Calculations on an In atom (neighbours O at 2.07, 2.12, 2.13, 2.16 and 2.18 Å; nearest metal Zn at 3.19 Å; 4.91 Å from the defect) at an O vacancy holding one H (charge 0; as H on metal; the missing O was bonded to 2 In and 1 Zn; nearest metals In at 2.0 Å, In at 2.0 Å, Zn at 2.2 Å, Ga at 2.9 Å and Ga at 3.0 Å) in glassy InGaZnO4 with HSE06 on r2SCAN geometries (remark: a learned potential made the glass; it may ionize in a larger cell; this form is never the stable one in HSE06) yield a s-orbital spin population in the atom's PAW sphere of 0.002 electrons, a p-electron spin moment of the atom within its PAW sphere of 0.001 electrons and a d-orbital spin population in the atom's PAW sphere of 0.000 electrons.